Simulation summary

Crystal & Space group & System & Functional & Remark & Result & observed \\
\hline
rutile SnO2 & - & neutral H interstitial defect (H_i), 24 atoms per supercell & LDA & - & computed widest gap near the Fermi level 1.156 eV; computed gap between filled and empty levels 0.000 eV & SnO2 (P42/mnm): band gap 3.5 eV (n-type electrode) \\
ordered SrZr0.5Ti0.5O3(100) slab & I4/m, No. 87 & 11.2 Å thick layer & PBEsol & - & surface energy 1.10 J/m2 & - \\
FeNi(11-20) slab & P-6m2, No. 187 & 7.4 Å thick layer & PBE & - & density of states within about 0.2 eV of the Fermi level 1.013 states/eV per atom; largest spin moment on one atom 3.046 μB & - \\
NbSF2 & P4/mmm, No. 123 & - & LDA & - & density of states within about 0.4 eV of the Fermi level 0.459 states/eV per atom & - \\
ordered Zr0.5Ti0.5O2 & Pnc2, No. 30 & neutral Ti vacancy defect (v_Ti), 24 atoms per supercell & PBEsol & - & net spin moment of the cell 4 μB; largest spin moment on one atom 0.541 μB & - \\
SnSSe & P3m1, No. 156 & - & HSE06@PBE & - & computed smallest direct gap 1.551 eV & - \\
Ba2Ni5Ge4 & C2/m & (100) surface, 10.8 Å film & r²SCAN & doubtful & density of states within about 0.2 eV of the Fermi level 0.471 states/eV per atom & - \\
SnInAg6 & P4/mmm, No. 123 & - & r²SCAN & - & lattice constant a 5.905 Å; lattice constant c 4.271 Å & - \\
Zr3HfCN3 & R3m, No. 160 & - & PBEsol & - & density of states within about 0.4 eV of the Fermi level 0.267 states/eV per atom & - \\
4H-SiC & - & neutral C vacancy defect (v_C) (site 1 of 2), 72 atoms per supercell & r²SCAN & doubtful & net spin moment of the cell 2 μB & - \\
CoFeMn & P3m1, No. 156 & - & SevenNet-0 (machine-learned potential) & - & volume 10.8 Å³/atom & - \\
WS2 & - & 2D sheet & LDA & - & electron affinity 3.94 eV & - \\